First-principles data

We ran r²SCAN on the monoclinic Ho2Nb3Si4 (1 0 0) surface in P21/c and found that its r²SCAN adsorption energy E_ads of molecularly adsorbed N2 is -1.09 eV.
When the monoclinic CuIn3 (1 0 -2) surface in P21/m is calculated with r²SCAN, the WF is 3.99 eV.